Computed values

When BaRhTeO6 (space group P312) is calculated with optPBE-vdW, the magnetic moment is 0.11 Bohr magnetons per atom. When USb₂ (space group #129) (+1.5% uniaxial strain along [110], other dimensions held) is calculated with DFT (r2SCAN), the magnetic moment is 0.00 Bohr magnetons per atom.